First-principles data

r2SCAN predicts that a threefold-coordinated Ga atom with one dangling bond and three N neighbours, near the interface between Al2SiO5 and GaN(0001) (0.9 Å into the GaN from interface 1, the Ga face, (0001), of GaN against Al2SiO5, total charge 0, reaction: Ga-H → bare Ga + H on a nearby anion) (remark: one path at one site in one model; the products have a lower arrangement; only H's modes are counted; not checked against measurements) has a change in forward barrier height due to zero-point energy, for hydrogen of -0.058 eV, a ΔZPE of the forward barrier for D of -0.041 eV, a ZPVE correction to the reverse reaction barrier with H of -0.146 eV, a ΔZPE of the reverse barrier with deuterium of -0.103 eV, a change in reaction energy due to zero-point energy, for hydrogen of 0.088 eV and a ZPE correction to the reaction energy (D) of 0.063 eV.

r2SCAN+rVV10 predicts that the etch step COF2(g) → COF (on 1 In and 1 O) + F (on 2 In), with the surface's In-O parted (COF2 breaking its C-F bond) on bare (111) surface of cubic bixbyite In2O3 (1.78 nm² slab model) (remark: not checked against measurements; no saddle was found) has an activation energy E_a referenced to the path's starting point of 0.00 eV.

HSE06-D3(BJ)//r2SCAN+rVV10 predicts that the reaction SiCl3* → SiCl2* + Cl* (further dissociation; following Si2Cl6 → SiCl3* + SiCl3*; the grafted Si is bonded to one N of the surface; SiCl3 = trichlorosilyl) on bare β-Si3N4(0001) (lateral cell area of 1.50 nm²) (remark: not checked against measurements; the starting surface has a lower form) has an activation barrier of 0.60 eV.

TASK on r2SCAN+rVV10 geometries gives γ-InSe (R3m) with 2 % of the In atoms substituted by Si, i.e. 3.4×10²⁰ Si per cm³ (bulk layered crystal, periodic neutral dopants, site beside 3 Se and 1 In (lower half of its layer, along z), undoped r2SCAN+rVV10 lattice, site symmetry 3m, no SOC) (remark: not checked against measurements; another form is close in energy, and other methods may prefer it) a ΔE_VBM (doped minus undoped, host cores aligned) of -0.036 eV, a remaining spectral weight at the top of the valence band of 98 %, a Si contribution to the valence band maximum of 0.2 %, a CBM shift upon doping, with host-core alignment of -0.065 eV, a Bloch spectral weight of the CB edge of 97 % and a Si contribution to the conduction band minimum of 1.4 %.

harmonic transition-state theory on optB88-vdW//rev-vdW-DF2 predicts that the reaction Sc(MeCp)3* → Sc(cyclo[C(CH2)CHCHCHCH])(MeCp)2* + H* on Al/Sc-terminated Al3Sc(111) precovered with 2.0 (MeCp) per nm² (lateral cell area: 2.03 nm²) (remark: the same calculation in rev-vdW-DF2 missed its lab check on clean surfaces' barriers; the surface itself rearranges; may be too fast, as any rise to the separated fragments isn't counted) has a log10 of the forward rate constant in s⁻¹ at 200 °C of 4.5, a log10 of the forward rate constant in s⁻¹ at 300 °C of 6.0 and a log10 of the forward rate constant in s⁻¹ at 400 °C of 7.1.

LAK on r2SCAN geometries gives an O atom (bonded to 3 In; 3.01 Å from the defect) at an O vacancy holding one H (charge +1; as H on metal; the missing O was bonded to 3 Ga; nearest metals Ga at 1.6 Å, Ga at 2.8 Å, Ga at 2.9 Å, In at 3.1 Å and Ga at 3.5 Å) in amorphous oxide of In and Ga in the atomic ratio 1:2 (remark: such values missed their lab check; a learned potential made the glass) a ¹⁷O quadrupole coupling C_Q (eQV_zz/h) of 5.28 MHz.

r2SCAN gives substitutional palladium on the aluminum site in AlTi2C (P63/mmc) (remark: not checked against measurements) a defect formation energy of dissolved Pd, chemical potentials fixed by bulk Pd and bulk Al of 0.56 eV.

r2SCAN ΔSCF on r2SCAN+rVV10 geometries gives a C atom (bonded to 2 H, C and Zn, and to Ta of the surface; one of 2 alike) of intact adsorbed ZnEt2 on TaN(100) (cubic, clean, distorted) (at a coverage of 0.65/nm²) (remark: its lab check passed, but had no case like this; the thin slab distorts; the surface is metastable, as it has a lower form; the slab is probably too thin, so it may be 0.4 eV off) a C 1s core-level binding energy relative to E_F (calibrated against one experimental peak) of 284.76 eV.

HSE06 predicts that a Si dangling bond (backed by two Si and one Ge, a centre of the Pb family) near the interface of SiO2 on strained Si0.75Ge0.25(001), lattice-matched in-plane to Si (0.9 Å into the Si0.75Ge0.25 from interface 1, total charge -1, reaction: Si-H → bare Si + H in a nearby bond) (remark: one path at one site in one model; the bonds that change differ from those named; the products have a lower arrangement; this method missed its lab check) has an energy of the final state relative to the neutral passivated site alone and an electron at the conduction edge of Si0.75Ge0.25 of 2.65 eV.

r2SCAN on r2SCAN+rVV10 geometries gives a surface Hf atom (bonded to 6 O, and to O of the adsorbate; 1.9 Å below the adsorbate-free surface's top heavy atom; one of 4 alike) beside intact adsorbed Cr(CO)6 on hydroxylated monoclinic HfO2 (-111) facet with 2.3 terminal OH and 2.3 μ-OH groups per nm² (at a coverage of 0.76/nm²) (remark: a bond of the surface opens; less sure, as electrons probably drifted into a level that the hole pulls down) a final-state partial charge on Hf from Bader analysis, including the charge of the core hole of 2.80 e.

r2SCAN-D4/SMD//B3LYP-D4 predicts that the aqueous-phase oxidation of InCl2(H2O)-PH2 (a model cluster for InP) with H2O2 at the In-P bond (1 M etchant, +3 explicit H2O, multi-step oxidation) (remark: this method missed its lab check; includes the metal's uptake of water; the metal may hold too few waters) has a Gibbs free energy of TS2 (In–O bond formation with H transfer) relative to the separated reactants at 25 °C of 51.2 kJ/mol.

r2SCAN+rVV10 on rescaled r2SCAN geometries predicts that a fluorine interstitial in Ta4N3 (I4/mmm) (preferred site, F chemical potential from F2(g)) (remark: not checked against measurements) has a solution energy without ZPE correction of -0.06 eV and a heat of solution with the ZPE correction calculated in r2SCAN of -0.03 eV.

rev-vdW-DF2 gives the band of the bend of OH bonded to Si (mixed with the Si-O stretch of OH bonded to Si; the lower in wavenumber of 2 such; 3 modes per cell) at the reacting site before the step O-MoOCl3* + H → O-MoOCl2* + HCl (earlier: MoOCl4 binds at O-H and loses Cl as HCl) on α-cristobalite SiO2(101) surface with 4.9 single silanol groups per nm² (A_cell = 1.6 nm²) (remark: such values missed their lab check in r2SCAN+rVV10) an intensity-weighted average harmonic wavenumber of 862 cm⁻¹.

DD-r2SCAN gives substitutional cadmium on the gallium site paired with a gallium vacancy in GaN (gallium(III) nitride) (M_tot = 2 μ_B at q = 0, M_tot = 3 μ_B at q = -1, metastable state at q = 0) (remark: the same atoms are lower as another defect; may be a broken-symmetry spin state; the spin is unsure; such values missed their lab check) a reorganisation energy λ for q = 0, starting at the q = -1 equilibrium geometry of 0.59 eV, a Huang–Rhys factor in charge state 0, starting from the geometry of charge state -1 of 15, an effective phonon energy ħΩ in charge state 0, along the 0/-1 configuration coordinate of 34 meV, a reorganisation energy λ for q = -1, starting at the q = 0 equilibrium geometry of 0.48 eV, a Huang–Rhys factor in charge state -1, starting from the geometry of charge state 0 of 12 and an effective phonon energy ħΩ in charge state -1, along the 0/-1 configuration coordinate of 33 meV.

PBE0-D3(BJ)/SMD//B3LYP-D4 predicts that water-induced Si–Si bond scission in the Si(OH)3-SiH2F cluster model of silicon in aqueous solution (pure water, 3 explicit water molecules added, via the associative pathway) (remark: this method missed its lab check; the change with temperature is unreliable) has a log₁₀(k_TST/s⁻¹) per bond (pure H₂O, 80 °C) of -3.0 and a log₁₀(k_TST/s⁻¹) per bond (pure H₂O, 160 °C) of -1.9.

B2GP-PLYP-D3(BJ)//ωB97X-D3(BJ) predicts that the gas-phase dissociation BMe2(acac) → BMe2 + acac (acac: acetylacetonato) (remark: not checked against measurements) has a ΔE_diss(0 K) of 5.64 eV.

r2SCAN gives an In atom (neighbours O at 2.07, 2.08, 2.10, 2.20 and 2.26 Å; nearest metal Zn at 2.91 Å; 4.96 Å from the defect) at an O vacancy holding one H (charge 0; as H on metal; the missing O was bonded to 1 In and 3 Zn; nearest metals Zn at 1.9 Å, Zn at 2.1 Å, Zn at 2.3 Å, In at 2.5 Å and Ga at 3.7 Å) in non-crystalline InGaZnO4 formed by cooling at 270 kelvin per picosecond (remark: not checked against measurements; a learned potential made the glass; the structure isn't a minimum in HSE06; this method's Ga and In couplings were 30 to 70% too small in two measured radicals; the isotropic part lacks core polarization; this form is never the stable one in HSE06) a ¹¹⁵In isotropic hyperfine coupling constant of 100 MHz, a principal value of A(¹¹⁵In) with the smallest magnitude of 93.0 MHz, a ¹¹⁵In A-tensor principal value (middle by absolute value) of 94.0 MHz and a principal ¹¹⁵In hyperfine coupling constant of greatest magnitude of 113 MHz.

rev-vdW-DF2 gives the band of the symmetric W-C stretch of C bonded to O and three W (one mode per cell) at the reacting site after the step Mo(CO)6 → Mo(CO)5* + CO* on pristine W(110) slab (A_cell = 1.1 nm²) (remark: the product may have lower forms) an average length of the stretching bonds of 2.102 Å.

ωB97M-V/SMD//B3LYP-D4 predicts that Ga-O bond scission in Ga(OH)2(H2O)-OSi(OH)3 (Ga silicate cluster model) by aqueous HF in the presence of H3O⁺ (3 more waters included explicitly, 1 mol dm⁻³ etchant with its components already associated, metal first takes up the new ligand) (remark: this method missed its lab check; includes the metal's uptake of water; the metal may hold too few waters; forms with a further bridge, which can be much lower, were left out) has a ΔE_el(separated reactants → reactant complex) of -141.0 kJ/mol, a TS2 electronic energy (H transfer, vs. free reactants) of -116.1 kJ/mol, a ΔE_elec (separated reactants → Int2, bond intact, new metal-bound group other than H2O) of -131.4 kJ/mol and an electronic energy of TS3 (Ga-O bond cleavage) relative to the separated reactants of -115.9 kJ/mol.

r2SCAN gives the Cu-F complex (substitutional Cu and off-center substitutional F on two Ru sites) in Ru (#194) (96-site supercell, pair separation 3.44 Å, lattice-site separation 3.79 Å, 2 common host neighbors, F coordinated by 3 Ru) a closest F-Ru contact of 2.14 Å and a F off-site displacement of 0.73 Å.

RPBE ΔSCF on r2SCAN+rVV10 geometries predicts that a surface Co atom (bonded to 9 Co, and to Br and Hf of the adsorbate; 0.1 Å above the adsorbate-free surface's top heavy atom; one of 2 alike) beside intact adsorbed HfBr4 on pristine cobalt (0001) substrate (at a coverage of 1.19/nm²) (remark: its lab check passed, but had no case like this; about the mean of a spin-split line) has a Co 2p3/2 CLS relative to the substrate component of -0.17 eV.

B3LYP-D4/C-PCM gives the first transition state in aqueous cleavage of the Si-N bond of Si(NH2)2(OH)-N(SiH3)2 (cluster model of silicon nitride) by HF with H3PO4 (3 further explicit waters, etchant at 1 mol/L, its parts already together, associative path; at this point: Si-O forms) a Si-N bond distance (bond to the leaving group) of 1.718 Å, an imag. freq. (abs. value) of 70 cm⁻¹, a r(Si–O, forming) of 2.362 Å and an entering group–reaction centre–leaving group angle of 86 degrees.

r2SCAN ΔSCF on HSE06 geometries predicts that a Si atom (bonded to 1 N at 1.84 Å, 2 Si at 2.38 to 2.49 Å and 1 Ge at 2.53 Å; bonded to the added N; 1.8 Å into the Si0.75Ge0.25 from the Si0.75Ge0.25/SiO2 interface at the channel's upper face) at N on Si's site with added H (charge 0; 3.2 Å into the Si0.75Ge0.25 from the Si0.75Ge0.25/SiO2 interface at the channel's upper face) in a stack of HfO2/SiO2 on Si0.75Ge0.25(001) strained to Si (remark: atoms' shifts narrowly missed their lab check; one small model of the interface; the alloy is an ordered stand-in; the frozen core made Si's shifts 12% too large in test molecules) has a Si 2p BE shift (reference: mean line position inside defect-free Si0.75Ge0.25) of 0.95 eV.

r2SCAN+rVV10 gives the polar o-phase of ZrO2 (Pca2₁) ((101) thin film under -2% biaxial strain) a mean anion polar displacement (fluorite reference) of 0.305 Å and an in-plane film stress, averaged over the two in-plane directions (tensile > 0) of -8.2 GPa.

HSE06 on r2SCAN geometries predicts that an O atom (neighbours Ga at 1.89 Å (which has 5 O), Zn at 2.11 Å (4 O), In at 2.11 Å (4 O), Zn at 2.13 Å (4 O); 3.5 Å from the defect) at an O vacancy holding one H (charge 0; as H on metal; the missing O was bonded to 1 In, 1 Ga and 1 Zn; nearest metals Ga at 1.9 Å, Zn at 2.0 Å, In at 2.1 Å, In at 3.2 Å and In at 3.2 Å) in amorphous multicomponent oxide with In, Ga and Zn cations in a mole ratio of 2:3:1 (remark: a learned potential made the glass; it may ionize in a larger cell; this form is never the stable one in HSE06) has a s contribution to the local spin moment in the PAW sphere of 0.005 electrons and a p-electron spin moment of the atom within its PAW sphere of 0.048 electrons.

HSE06 gives Ca on Ga's site next to a vacancy of O in beta-Ga2O3 (C2/m) (in its lowest form at each charge) (remark: not checked against measurements) a V_rel (q = -1, E_F = VBM) of 6.7 Å³, a relaxation volume ΔV_rel of the -1 charge state, Fermi energy at the conduction band edge of -0.7 Å³, a gradient of formation energy against tensile biaxial strain, (001) plane, charge -1, p-type limit (E_F at VBM) of -70 meV/% and a strain coefficient of the formation energy for uniaxial stress along [100], tension positive, charge state q = -1, E_F = VBM of -50 meV/%.

DD-RSH-CAM predicts that substitutional strontium on the gallium site in Al7GaN8 (Cm) (alloy with an ordered atomic arrangement) (remark: a lower state may be missing; this method missed its lab check on levels) has a ZPL (e⁻ capture at q = 0) of 3.97 eV, a Franck–Condon relaxation energy on electron trapping by the 0 charge state of 0.87 eV, a mean phonon energy ħω for electron capture at q = 0 of 72 meV, a S (Huang–Rhys, lower bound) for e⁻ capture at q = 0 of 12.1, a classical CC-diagram barrier to nonradiative electron trapping by a defect of charge 0 of 2.75 eV and a luminescence band maximum for radiative capture of an electron by the defect with charge 0 of 3.10 eV.

r2SCAN gives SrF2 (Fm-3m) (fluorite-type structure, in tension along [110], other stresses relaxed) a ρv² of the slowest elastic wave at 12.5% elongation of 13.5 GPa.

rev-vdW-DF2 gives adsorbed CHCNH on Pt(111) (remark: this method missed its lab check) a formation energy relative to CH4(g), NH3(g) and H2(g) of 2.78 eV.

HSE06 gives Gd-doped polar orthorhombic Hf0.75Zr0.25O2 (Pca2₁) with Gd on 6.25% of cation sites and charge-compensating vacancies on 1.56% of O sites (zero stress, one Hf23Zr7Gd2O63 special quasirandom structure (SQS)) (remark: not checked against measurements) a direction-averaged optical permittivity of 4.43.

rev-vdW-DF2 predicts that the band of the W-Cl stretch of Cl bonded to W (one mode per cell) at the reacting site after the step WCl5 → WCl4* + Cl* on pristine Ir(111) slab (A_cell = 1.0 nm²) (remark: not checked against measurements; the product may have lower forms) has an IR intensity per cell with the field normal to the surface of 19 km/mol.

PBEsol ΔSCF on r2SCAN+rVV10 geometries predicts that a C atom (bonded to 3 H and C, and to Ti of the surface; one of 2 alike) of intact adsorbed Ti(OiPr)4 on bare C54-phase TiSi2(001) (at a coverage of 0.64/nm²) (remark: not checked against measurements; the thin slab distorts; the surface is metastable, as it has a lower form) has a core-level C 1s binding-energy shift (relative to C bonded to 3 H and C in gaseous Ti(OiPr)4, after adding the adsorbate-free surface's work function) of -1.29 eV.